Calculated properties

* PbB4O7 (space group Pmn21), point defect C_{O}, 4b lattice site, (x, y, z) = (0.22, 0.87, 0.32), growth limit where this defect forms most easily: r²SCAN with HSE06 band edges (remark: further charges may be stable) formation energy (charge -2, Fermi level at VBM) 9.74 eV
* RbHg2 (space group Imma), (101)-oriented surface, 2 Hg termination above Rb: r²SCAN isotropic part of the surface stress tensor (positive for tension) -0.1 N/m
* Na2Pd(NO3)4 (space group P21/c), (010)-oriented surface, half a layer of O termination above N, 2 O, half a layer of O, O, N, Na, O, Pd, O, Na, N, O, 2 O, 2 O, N, N, 2 O, 2 O and O: r²SCAN occupied surface-state energy referenced to the valence band top 0.39 eV, isotropic part of the surface stress tensor (positive for tension) 0.1 N/m
* ordered Mg0.75Zn0.25O (space group P4/mmm), point defect V_{O}, 1d site at (0.5, 0.5, 0.5): r²SCAN with HSE06 band edges number of unpaired electrons per defect of charge +2 0.00, number of unpaired electrons per defect of charge +1 1, number of unpaired electrons per defect of charge 0 0.00
* ScAlTeO6 (space group P-31c), point defect Sb_{Te}: r²SCAN with HSE06 band edges (remark: further charges may be stable) (1−/0) CTL above the VBM 1.33 eV, (1−/0) CTL below the CBM 3.96 eV
* CeNiGa6 (space group P4/mmm), (102) surface, ending in Ga over 2 Ga: r²SCAN μ_loc (topmost Ce atoms) 0.96 μ_B
* ordered GeSe0.5S0.5 (space group Pmc21), (110)-oriented surface, SeS termination above Ge: r²SCAN+rVV10 surface energy γ 0.49 J/m2
* Ba2GaGeN (space group P21/m), neutral point defect V_{Ba}, Wyckoff position 2e at (0.2, 0.25, 0.96), Ba-rich limit: r²SCAN+rVV10 formation energy before relaxation 4.77 eV